Compound; Symmetry; Method; Remark; Result
Ba₃CaMg₂; P4/mmm, tetragonal; DFT-HSE06; -; calculated band gap 0.00 eV
HfZrMoN₃; P6₃mc, hexagonal; LAK; doubtful: it includes the strain energy of another functional's geometry; formation energy -1.17 eV/atom